First-principles data

At the r2SCAN meta-GGA level, Nb6PtGe (space group #200) (remark: the magnetic order is undecided) shows a net spin moment of 0.2 Bohr magnetons per atom.

According to r2SCAN meta-GGA, Ni2RhIr2 (space group #12) has a net spin moment of 0.3 Bohr magnetons per atom.

At the r²SCAN+rVV10 level, CuAsTe (space group #15) shows a net spin moment of 0.0 Bohr magnetons per atom.

At the r2SCAN meta-GGA level, Al4Si3O12 (space group #98) shows a net spin moment of 0.0 Bohr magnetons per atom.

According to HSE06 hybrid DFT, Bi2ZrO4F2 (space group #139) has a net spin moment of 0.0 Bohr magnetons per atom.

According to r²SCAN+rVV10, NaSnP (space group #186) has a net spin moment of 0.0 Bohr magnetons per atom.

According to r²SCAN+rVV10, SnGe7Te8 (space group #160) has a net spin moment of 0.0 Bohr magnetons per atom.

At the r2SCAN meta-GGA level, Ni2Pd3 (space group #129) shows a net spin moment of 0.5 Bohr magnetons per atom.